With r2SCAN with spin–orbit coupling, we obtain for holes in MgSnAsP [Cc] a Seebeck coefficient α for a doping density of 1e+18/cm³ at 300 K of 452 μV/K, a Seebeck coefficient α for a doping density of 1e+19/cm³ at 300 K of 269 μV/K, a Seebeck coefficient α for a doping density of 1e+20/cm³ at 300 K of 136 μV/K and a Seebeck coefficient α for a doping density of 1e+21/cm³ at 300 K of 58 μV/K.
With r2SCAN with spin–orbit coupling, we obtain for holes in BiOSe [I4/mmm] (remark: The undoped crystal's own electrons and holes change the coefficient by 10 μV/K or more up to 10¹⁹ per cm³ at 600 K and up to 10²⁰ at 900 K, and the second set's often at heavier doping and lower temperature too. Those values, of which some even have their sign reversed, hang on the gap, and on giving electrons and holes the same relaxation time. r2SCAN usually makes a gap too narrow. HSE06 gives these bands a gap of 0.86 eV) a Seebeck coefficient α for a doping density of 1e+18/cm³ at 300 K of 674 μV/K, a Seebeck coefficient α for a doping density of 1e+19/cm³ at 300 K of 476 μV/K, a Seebeck coefficient α for a doping density of 1e+20/cm³ at 300 K of 282 μV/K and a Seebeck coefficient α for a doping density of 1e+21/cm³ at 300 K of 105 μV/K.
Calculations on electron transport in orthorhombic zinc selenite (ZnSeO3) [Pnma] with r2SCAN with spin–orbit coupling yield a Seebeck coefficient α for a doping density of 1e+18/cm³ at 300 K of -583 μV/K, a Seebeck coefficient α for a doping density of 1e+19/cm³ at 300 K of -387 μV/K, a Seebeck coefficient α for a doping density of 1e+20/cm³ at 300 K of -205 μV/K and a Seebeck coefficient α for a doping density of 1e+21/cm³ at 300 K of -71 μV/K.
With HSE06 with spin–orbit coupling, we obtain for electron transport in orthorhombic BaLa2TiN4 [Cmcm] a Seebeck coefficient α for a doping density of 1e+18/cm³ at 300 K of -492 μV/K, a Seebeck coefficient α for a doping density of 1e+19/cm³ at 300 K of -300 μV/K, a Seebeck coefficient α for a doping density of 1e+20/cm³ at 300 K of -133 μV/K and a Seebeck coefficient α for a doping density of 1e+21/cm³ at 300 K of -33 μV/K.
Calculations on electrons in Cs2Al2O(AsO4)2 [P-1] with HSE06 with spin–orbit coupling yield a Seebeck coefficient α for a doping density of 1e+18/cm³ at 300 K of -395 μV/K, a Seebeck coefficient α for a doping density of 1e+19/cm³ at 300 K of -205 μV/K and a Seebeck coefficient α for a doping density of 1e+20/cm³ at 300 K of -64 μV/K.
Calculations on electron transport in tetragonal tantalum dioxide (TaO2) [I41/a] with HSE06 with spin–orbit coupling yield a Seebeck coefficient α for a doping density of 1e+18/cm³ at 300 K of -495 μV/K, a Seebeck coefficient α for a doping density of 1e+19/cm³ at 300 K of -301 μV/K, a Seebeck coefficient α for a doping density of 1e+20/cm³ at 300 K of -138 μV/K and a Seebeck coefficient α for a doping density of 1e+21/cm³ at 300 K of -50 μV/K.
Calculations on electron transport in NaCl-type samarium bismuthide with r2SCAN with spin–orbit coupling (remark: The undoped crystal's own electrons and holes change the coefficient by 10 μV/K or more up to 10²¹ per cm³ at 300 K, up to 10²¹ at 600 K and up to 10²¹ at 900 K, and the second set's often at heavier doping and lower temperature too. Those values hang on the overlap, and on giving electrons and holes the same relaxation time. r2SCAN can close a real gap. In the DFT code and without spin-orbit coupling, HSE06 gives these bands no gap) yield a Seebeck coefficient α for a doping density of 1e+18/cm³ at 300 K of -9 μV/K, a Seebeck coefficient α for a doping density of 1e+19/cm³ at 300 K of -9 μV/K, a Seebeck coefficient α for a doping density of 1e+20/cm³ at 300 K of -9 μV/K and a Seebeck coefficient α for a doping density of 1e+21/cm³ at 300 K of -10 μV/K.
Calculations on electron transport in monoclinic Y2SnTe4 [C2/m] with r2SCAN with spin–orbit coupling (remark: The undoped crystal's own electrons and holes change the coefficient by 10 μV/K or more up to 10¹⁸ per cm³ at 600 K and up to 10¹⁹ at 900 K, and the second set's often at heavier doping and lower temperature too. Those values hang on the gap, and on giving electrons and holes the same relaxation time. r2SCAN usually makes a gap too narrow. HSE06 gives these bands a gap of 0.77 eV) yield a Seebeck coefficient α for a doping density of 1e+18/cm³ at 300 K of -489 μV/K, a Seebeck coefficient α for a doping density of 1e+19/cm³ at 300 K of -298 μV/K, a Seebeck coefficient α for a doping density of 1e+20/cm³ at 300 K of -139 μV/K and a Seebeck coefficient α for a doping density of 1e+21/cm³ at 300 K of -29 μV/K.